a single Rh adatom at an A step (with a square microfacet), with Sn in every second site of its edge, of Rh(111) by transition-state theory on r²SCAN+rVV10 with PBEsol's prefactor (remark: this method missed its lab check on barriers; the slab's magnetism may be an artefact; the added element's arrangement is assumed; only a scale, as the barrier is under 3 kT) -> rate per path of hopping on the terrace (100 °C) 9.8e+10 s⁻¹, rate per path of hopping on the terrace (250 °C) 2.3e+11 s⁻¹, rate per path of hopping on the terrace (400 °C) 3.6e+11 s⁻¹
Cu/Cu(100), single adatom at a close-packed step with alternating Cu and Al edge atoms by transition-state theory on PBEsol with r²SCAN+rVV10's prefactor (remark: the same calculation in r2SCAN+rVV10 missed its lab check on barriers; the added element's arrangement is assumed) -> rate per path of hopping on the terrace (25 °C) 68 s⁻¹, rate per path of hopping on the terrace (100 °C) 9700 s⁻¹, rate per path of hopping on the terrace (250 °C) 2.8e+06 s⁻¹, rate per path of hopping on the terrace (400 °C) 6.4e+07 s⁻¹
isolated Mo adatom at a close-packed step edge of Ir(100) by transition-state theory on PBEsol with r²SCAN+rVV10's prefactor (remark: the same calculation in r2SCAN+rVV10 missed its lab check on barriers) -> rate per path of hopping on the terrace (25 °C) 2.3e-11 s⁻¹, rate per path of hopping on the terrace (100 °C) 1.1e-06 s⁻¹, rate per path of hopping on the terrace (250 °C) 0.22 s⁻¹, rate per path of hopping on the terrace (400 °C) 200 s⁻¹
single Au adatom at a square-microfacet (A-type) step on the Co(0001) surface by transition-state theory on RPBE (remark: the same calculation in r2SCAN+rVV10 missed its lab check on barriers; only a scale, as the barrier is under 3 kT) -> rate per path of hopping on the terrace (100 °C) 8e+10 s⁻¹, rate per path of hopping on the terrace (250 °C) 1.6e+11 s⁻¹, rate per path of hopping on the terrace (400 °C) 2.4e+11 s⁻¹